{"formula": "Tl2BrCl", "sg": "Pmn21", "xc": "r2SCAN+rVV10", "density [g/cm³]": 6.99, "energy above competing phases [meV/atom]": 17, "cohesive energy [eV/atom]": 2.94}
{"formula": "SbAs7", "sg": "P1, no. 1", "xc": "r2SCAN+rVV10", "density [g/cm³]": 5.42, "cohesive energy [eV/atom]": 2.98}
{"formula": "U2ReC2", "sg": "I4/mmm", "xc": "r2SCAN meta-GGA", "density [g/cm³]": 15.19, "cohesive energy [eV/atom]": 6.92, "states at Fermi level [per eV per atom]": 1.07}
{"formula": "Sr2CaMoO6", "sg": "P21/c", "xc": "r2SCAN meta-GGA", "density [g/cm³]": 4.90, "energy above competing phases [meV/atom]": -21, "cohesive energy [eV/atom]": 5.77}